compound  system  functional  remark  result
fluorine-modified monoclinic HfO2(-111) (formerly bare, O substituted by 2 F, 3.1 per nm²)  recoil ejection of HfF from the surface, kick along the outward normal to the group HfF as a whole with ligands that it shared with its neighbours, which has 4 Hf-O, 2 Hf-F and 1 F-Hf bonds to the surface and whose Hf lies 1.78 Å below the highest atom, 1.31 nm² cell at 0 K, one trajectory after a recoil of 16.55 eV  r2SCAN molecular dynamics  may be off, as the trajectory didn't conserve energy well  ΔE_pot(t = 14.38 fs) 2.07 eV; ΔE_pot(t = 26.82 fs) 4.28 eV; ΔE_pot(t = 43.66 fs) 6.87 eV; ΔE_pot(t = 63.08 fs) 8.50 eV; ΔE_pot(t = 88.12 fs) 8.98 eV; ΔE_pot(t = 116.91 fs) 9.92 eV
Si0.5Ge0.5(100)-(2×1) with one H per dimer atom plus 1.6 additional O per nm²  recoil ejection of SiO2 from the surface, kick along the outward normal to the group SiO2 as a whole with ligands that it shared with its neighbours, which has 1 Si-Si, 1 Si-Ge and 2 O-Si bonds to the surface and whose Si lies 2.70 Å below the highest atom, 1.22 nm² cell at 0 K, one trajectory after a recoil of 13.35 eV  r2SCAN molecular dynamics  -  ΔE_pot(t = 8.24 fs) 2.03 eV; ΔE_pot(t = 17.07 fs) 4.26 eV; ΔE_pot(t = 28.91 fs) 6.09 eV; ΔE_pot(t = 42.41 fs) 7.15 eV; ΔE_pot(t = 58.91 fs) 7.57 eV; ΔE_pot(t = 78.41 fs) 8.90 eV
rearranged form of amorphous Al2O3 with F, then modified (O replaced by 2 F: 1.8 per nm²)  recoil ejection of AlF from the surface, kick along the outward normal to the group AlF as a whole, which has 1 Al-O and 3 Al-F bonds to the surface and whose Al lies 1.46 Å below the highest atom, 1.11 nm² cell at 0 K, one trajectory after a recoil of 13.15 eV  r2SCAN molecular dynamics  a learned potential made the glass  ΔE_pot(t = 7.32 fs) 1.69 eV; ΔE_pot(t = 15.04 fs) 4.29 eV; ΔE_pot(t = 23.94 fs) 6.61 eV; ΔE_pot(t = 38.11 fs) 8.35 eV; ΔE_pot(t = 55.69 fs) 9.27 eV; ΔE_pot(t = 76.81 fs) 9.67 eV
reconstructed amorphous InGaZnO4 with OH, then OH replaced by Br at 1.7 per nm²  recoil ejection of Br from the surface, kick along the outward normal to the Br atom, which has 1 Br-Ga bond to the surface and lies 0.85 Å below the highest atom, 1.16 nm² cell at 0 K, one trajectory after a recoil of 5.108 eV  r2SCAN molecular dynamics  a learned potential made the glass  ΔE_pot(t = 14.8 fs) 0.58 eV; ΔE_pot(t = 31.3 fs) 1.48 eV; ΔE_pot(t = 49.3 fs) 2.23 eV; ΔE_pot(t = 71.8 fs) 2.92 eV; ΔE_pot(t = 98.8 fs) 3.57 eV; ΔE_pot(t = 131.8 fs) 3.85 eV